Calculated properties

PET-OMAD-S (machine-learned potential) run on ZrSiSe (P4/nmm) finished: lowest optical phonon at the zone centre (negative if imaginary) = 109.1 cm⁻¹
MACE-MPA-0 (machine-learned potential) run on ZrCrSi₄C₆ (Pmm2) finished: lowest optical phonon at the zone centre (negative if imaginary) = 63.56 cm⁻¹
SevenNet-l3i5 (machine-learned potential) run on KBiF₆ (R3̄) finished: lowest optical phonon at the zone centre (negative if imaginary) = 63.89 cm⁻¹
PET-OMAD-S (machine-learned potential) run on Al3N2As (I-4m2), -0.75% biaxial strain in the (001) plane finished: lowest optical phonon at the zone centre (negative if imaginary) = 140.5 cm⁻¹
MACE-MPA-0 (machine-learned potential) run on Pr₂Zr₂O₅S₂ (I4/mmm) finished: lowest optical phonon at the zone centre (negative if imaginary) = 47.39 cm⁻¹
rigid-ion Morse (force field) run on Mg₂Zn₃O₅ (Imm2) finished: lowest optical phonon at the zone centre (negative if imaginary) = 75.08 cm⁻¹
SevenNet-l3i5 (machine-learned potential) run on FePt₆Hg (P4/mmm) finished: lowest optical phonon at the zone centre (negative if imaginary) = 68.89 cm⁻¹
r²SCAN run on La₆GdSe₈ (Fm3̄m) finished: lowest optical phonon at the zone centre (negative if imaginary) = 66.15 cm⁻¹
MACE-MPA-0 (machine-learned potential) run on TaPdAg (I4mm) finished: lowest optical phonon at the zone centre (negative if imaginary) = 129.3 cm⁻¹
GGA-PBEsol run on Hf₂FeIr₂CoGa₂ (P4̄m2) finished: lowest optical phonon at the zone centre (negative if imaginary) = 93.90 cm⁻¹
r2SCAN+D3(BJ) run on C₂₈H₂₄N₂O₄S₄ (P1̄), at 0.5 GPa finished: lowest optical phonon at the zone centre (negative if imaginary) = 48.89 cm⁻¹
DFT-LDA run on delafossite CuInO2 (R-3m), -1.5% uniaxial strain along [1-100] finished: lowest optical phonon at the zone centre (negative if imaginary) = 118.2 cm⁻¹
r2SCAN+rVV10 run on ZnCoSe₂ (P4̄m2) (remark: not the ground state) finished: lowest optical phonon at the zone centre (negative if imaginary) = 75.22 cm⁻¹
r²SCAN run on BaLaPt (P4/nmm) finished: lowest optical phonon at the zone centre (negative if imaginary) = 20.23 cm⁻¹
MACE-MPA-0 (machine-learned potential) run on ZrNb₃C₂P₂ (P3m1) finished: lowest optical phonon at the zone centre (negative if imaginary) = 101.8 cm⁻¹
PET-MAD-S 1.6+D3(BJ) (machine-learned potential) run on SiBr₃At (Pmn2₁) finished: lowest optical phonon at the zone centre (negative if imaginary) = 20.69 cm⁻¹
HSE12s run on TaCuSi (P6₃/mmc) finished: lowest optical phonon at the zone centre (negative if imaginary) = 124.2 cm⁻¹
SevenNet-0 (machine-learned potential) run on Sr8Ir4Fe3Co (R3m) finished: lowest optical phonon at the zone centre (negative if imaginary) = 43.43 cm⁻¹
r²SCAN run on AlB2-type CrB2 (P6/mmm) (remark: doubtful) finished: lowest optical phonon at the zone centre (negative if imaginary) = 426.0 cm⁻¹
PET-OMat-S (machine-learned potential) run on MnAg₈Cu₂ (C2/m) finished: lowest optical phonon at the zone centre (negative if imaginary) = 68.08 cm⁻¹
MACE-MPA-0 (machine-learned potential) run on Ti4MoCN2 (P-6m2) finished: lowest optical phonon at the zone centre (negative if imaginary) = -34.54 cm⁻¹
GGA-PBEsol run on NbTaInC (P3̄m1) finished: lowest optical phonon at the zone centre (negative if imaginary) = 61.80 cm⁻¹
PET-OMat-S (machine-learned potential) run on SrPtS₂O (Cmcm) finished: lowest optical phonon at the zone centre (negative if imaginary) = -120.2 cm⁻¹
GGA-PBEsol run on MnCo₃Te₂Se₂ (Cmm2) finished: lowest optical phonon at the zone centre (negative if imaginary) = 67.49 cm⁻¹